compound; space group; case; theory; remark; lowest principal component of the activation elastic dipole tensor, transition state minus the orientation average of the ground state (positive if the crystal expands) [eV]; middle principal value of the elastic dipole difference between the transition state and the orientational average of the ground state, positive for expansion [eV]; largest principal value of the saddle-point elastic dipole tensor relative to the orientationally averaged ground-state dipole tensor (positive for lattice expansion) [eV]
rhombohedral perovskite AlLaO3; -; vanadium hopping between interstitial positions, path: the lowest for long-range travel along one line, charge +2; DFT-r2SCAN; "rough, as the host's stress is far from linear; a rival form or path lies close; the supercell may bias an open shell's anisotropy; not checked against measurements"; -9.5; -6.3; 23.6
sinoite (Si2N2O); -; iron hopping between interstitial positions, path: the lowest for long-range travel along one line, charge +2; DFT-r2SCAN; "the supercell may bias an open shell's anisotropy; not checked against measurements"; 3.4; 6.8; 13.6
cubic BAs; F-43m; helium hopping between interstitial positions, path: the lowest for long-range travel, charge 0; DFT-PBEsol; not checked against measurements; -4.4; 5.2; 5.2
ZrSiO4; I41/amd; iron hopping between interstitial positions, path: the lowest for long-range travel along one line, charge +3; DFT-HSE06; "the supercell may bias an open shell's anisotropy; not checked against measurements"; -2.0; 1.4; 3.9
hafnon (HfSiO4); -; manganese hopping between interstitial positions, path: the lowest for long-range travel along one line, charge +3; DFT-HSE06; "the supercell may bias an open shell's anisotropy; not checked against measurements"; -2.8; 1.3; 3.5
GaN; -; molybdenum hopping between interstitial positions, path: the lowest for long-range travel within one plane, charge +2; DFT-PBEsol; "a rival form or path lies close; the supercell may bias an open shell's anisotropy; not checked against measurements"; 0.6; 3.1; 13.6
CaF2; Fm-3m; Al migration by the vacancy mechanism, path: the lowest for long-range travel, on Ca's site, paired with a vacancy of Ca, charge -1; DFT-HSE06; "a rival form or path lies close; not checked against measurements"; -5.2; 3.6; 12.7
zinc-blende ZnS; F-43m; Ag migration by the interstitial mechanism, path: the lowest for long-range travel, charge +1; DFT-PBEsol; "a rival form or path lies close; an unconfirmed saddle; not checked against measurements"; -0.7; 3.2; 3.2
GaAs; -; argon hopping between interstitial positions, path: the lowest for long-range travel, charge 0; DFT-HSE06; the same calculation in r2SCAN missed its lab check; -2.7; -1.2; 10.5
MgO; -; vacancy-mediated nitrogen diffusion on the oxygen sublattice, path: the lowest for long-range travel, charge -1; DFT-PBEsol; "a rival form or path lies close; not checked against measurements"; 3.4; 3.5; 21.3
BN; F-43m; beryllium hopping between interstitial positions, path: the lowest for long-range travel, charge +2; DFT-r2SCAN; not checked against measurements; -4.6; 5.6; 5.6
3C-SiC; -; cobalt hopping between interstitial positions, path: the lowest for long-range travel, charge +1; DFT-PBEsol; not checked against measurements; -4.4; 4.9; 15.0
Ag; -; vacancy-mediated manganese diffusion on the silver sublattice, path: the lowest for long-range travel; DFT-r2SCAN; "a rival form or path lies close; the same calculation in PBEsol missed its lab check"; 0.0; 0.9; 5.5
rock-salt TaC; Fm-3m; Ni migration by the vacancy mechanism, path: the lowest for long-range travel, on Ta's site, paired with a vacancy of Ta; RPBE; "a rival form or path lies close; not checked against measurements"; 2.6; 11.6; 25.3
GaP; -; arsenic hopping between interstitial positions, path: the lowest for long-range travel, charge +1; DFT-PBEsol; "a rival form or path lies close; not checked against measurements"; -8.1; -1.6; 6.5
AlAs; -; titanium hopping between interstitial positions, path: the lowest for long-range travel, charge +1; DFT-r2SCAN; not checked against measurements; 2.6; 7.1; 7.1